Calculated properties

| crystal | symmetry | system | method | remark | result |
|---|---|---|---|---|---|
| Ga$_6$PAs$_5$ | Pm | silicon substitutional on gallium (site 3 of 6), 1 in 12 | DFT (LDA) | doubtful: it includes the strain energy of another functional's geometry | energy of substitution 1.26 eV |
| TaPd$_{23}$Sn$_8$ | P4/mmm | - | DFT-r2SCAN | - | unit-cell parameter a 8.061 angstrom; c-axis lattice parameter 7.967 angstrom |
| AsSeCl | - | 2D sheet | DFT-r2SCAN | doubtful | ionization energy 5.82 eV |
| Au$_2$Ag$_8$In | C2/m | (100) facet, 14.2 Å film | AM05 | - | WF 4.40 eV |
| Ag$_2$SiSTe$_2$ | Cmc2$_1$ | - | PET-OMAD-S (machine-learned potential) | - | atomic volume 25.8 A^3/atom |
| MgZn$_2$Se$_3$ | I$\bar{4}$m2 | (100) facet, 6.1 Å film | DFT-HSE06 | - | mean distance to the closest neighbouring atom 2.447 angstrom; extent of the slab's atomic coordinates along the surface normal 4.374 angstrom; shortest nearest-neighbor distance 2.405 angstrom |
| Y3SbO7 | Cmcm | Sn substituting for Sb, 1 in 4 | DFT-HSE06 | doubtful: it includes the strain energy of another functional's geometry | energy of substitution 2.46 eV |
| In$_4$AlAs$_5$ | Cm | neutral antisite aluminum on the indium sublattice (site 1 of 2), 30-atom cell | DFT-HSE06 | - | theoretical largest energy gap near the Fermi level 0.877 eV; theoretical E$_{LUMO}$ − E$_{HOMO}$ 0.877 eV |